When tetragonal (P42/nmc) HfO2 doped with Sn on 6.25% of the cation sites, plus uncompensated vacancies on 3.12% of the O sites (zero stress, one Hf30Sn2O62 special quasirandom structure (SQS)) is calculated with r2SCAN+rVV10, the mean Bader charge on Sn atoms is 1.45 e, the mean Bader charge on Hf atoms is 2.73 e and the mean Bader charge on O atoms is -1.37 e.
When tetragonal (P42/nmc) HfO2 doped with Sn on 6.25% of the cation sites, plus uncompensated vacancies on 1.56% of the O sites (zero stress, one Hf30Sn2O63 special quasirandom structure (SQS)) is calculated with r2SCAN+rVV10 (remark: the tetragonal cell is distorted, and is tetragonal only on average), the mean Bader charge on Sn atoms is 2.02 e, the mean Bader charge on Hf atoms is 2.73 e and the mean Bader charge on O atoms is -1.37 e.